PET-MAD-S 1.6 (machine-learned potential) run on MgPbSn2Te4 (space group P2/m), +1.5% biaxial strain in the (001) plane (remark: without LO-TO splitting) finished: highest Γ-point phonon frequency = 161 cm-1
PET-OMAD-S (machine-learned potential) run on LaRh2Si2N (space group I4/mmm), +4.5% biaxial strain in the (100) plane, other dimensions held (remark: without LO-TO splitting) finished: highest Γ-point phonon frequency = 774 cm-1
PET-OMat-S (machine-learned potential) run on hexagonal NaCaLuH6 (space group P-6, hexagonal), at p = 10 GPa (remark: without LO-TO splitting) finished: highest Γ-point phonon frequency = 1385 cm-1
PBEsol run on tetragonal CoPd2Ni (space group P4/mmm, tetragonal) (remark: without LO-TO splitting) finished: highest Γ-point phonon frequency = 248 cm-1
r2SCAN run on hexagonal YCu2Al3 (space group P6/mmm, hexagonal) (remark: without LO-TO splitting) finished: highest Γ-point phonon frequency = 472 cm-1
PBEsol run on cubic Ba2MgSeO6 (space group Fm-3m, cubic) (remark: without LO-TO splitting) finished: highest Γ-point phonon frequency = 667 cm-1
HSE06 run on trigonal Hf2Ti2CN3 (space group P-3m1, trigonal) (remark: without LO-TO splitting) finished: highest Γ-point phonon frequency = 739 cm-1
r2SCAN+D3(BJ) run on PdSe2Br6 (space group P-1), at 3 GPa (remark: without LO-TO splitting) finished: highest Γ-point phonon frequency = 287 cm-1
r2SCAN run on orthorhombic MoNi2 (space group Cmcm, orthorhombic), keeping the MoRh2 lattice (remark: without LO-TO splitting) finished: highest Γ-point phonon frequency = 198 cm-1
PET-MAD-S 1.6 (machine-learned potential) run on Hf4AlAsN2 (space group P-6m2) (remark: without LO-TO splitting) finished: highest Γ-point phonon frequency = 505 cm-1
r2SCAN run on LaTe2 (space group C2/m) (remark: without LO-TO splitting) finished: highest Γ-point phonon frequency = 151 cm-1
HSE06 run on half-Heusler HfPtGe, under uniaxial strain of +3.6% in the [001] direction (remark: without LO-TO splitting) finished: highest Γ-point phonon frequency = 188 cm-1
PET-OMat-S (machine-learned potential) run on CsRb2TlCl6 (space group R3) (remark: without LO-TO splitting) finished: highest Γ-point phonon frequency = 226 cm-1
PBEsol run on trigonal AlB5N6 (space group P3m1, trigonal), at p = 2.5 GPa (remark: without LO-TO splitting) finished: highest Γ-point phonon frequency = 1253 cm-1
PET-OMat-S+D3(BJ) (machine-learned potential) run on monoclinic C2H3AgClN (space group P21/m, monoclinic), at p = 3 GPa (remark: without LO-TO splitting) finished: highest Γ-point phonon frequency = 3064 cm-1
vdW-DF-C09 run on hexagonal Zr2Ga (space group P63/mmc, hexagonal) (remark: without LO-TO splitting) finished: highest Γ-point phonon frequency = 222 cm-1